[r²SCAN] RhPoBr, neutral Rh-site vacancy in a sheet, 36-atom cell: total spin moment ms of the cell = 1 μ_B, maximum site-projected spin moment = 0.360 μ_B